[r2SCAN+U] tetragonal CdNi2O4 (I41/a, tetragonal): lead of parallel spins over the best other order = 6 meV per magnetic atom
[r2SCAN] trigonal Gd2CH2 (P-3m1, trigonal): density = 7.49 g/cm³, energy above competing phases = 17 meV/atom, cohesive energy = 4.64 eV/atom, states at Fermi level = 0.05 per eV per atom
[r2SCAN] orthorhombic RbLiZrF6 (Cmcm, orthorhombic): formation energy = -3.62 eV per atom
[r2SCAN+U+rVV10] triclinic MoO(OH)3 (P1, triclinic): density = 3.57 g/cm³, energy above competing phases = 110 meV/atom
[r2SCAN+U] MnPdF4 (I-4m2): formation energy = -2.12 eV per atom
[PBE+D3] orthorhombic CNCl (Pmmn, orthorhombic): net magnetic moment = 0.00 μB per atom
[r2SCAN] GdYGa2Al2 (P-6m2): bulk modulus = 74 GPa
[HSEsol] K4BeP2 (R-3m): formation energy = -0.42 eV per atom
[r2SCAN+U] CoUTiO6 (P312): net magnetic moment = 0.00 μB per atom
[r2SCAN] Be2SeS (P-4m2): formation energy = -1.06 eV per atom
[r2SCAN+rVV10] trigonal ordered K0.5Li0.5NbO3 (P-3, trigonal): volume = 14.7 Å³ per atom
[r2SCAN] cubic Co3Ga (Pm-3m, cubic): volume = 11.6 Å³ per atom
[r2SCAN] triclinic Ga6P7H3 (P1, triclinic): formation energy = -0.37 eV per atom
[r2SCAN] orthorhombic CsGeBr3 (Amm2, orthorhombic): density = 4.12 g/cm³, energy above competing phases = 6 meV/atom, cohesive energy = 2.95 eV/atom
[r2SCAN] orthorhombic KGaH4 (Pnma, orthorhombic): formation energy = -0.26 eV per atom
[PBE] monoclinic Li5AuO4 (C2/m, monoclinic): volume = 10.5 Å³ per atom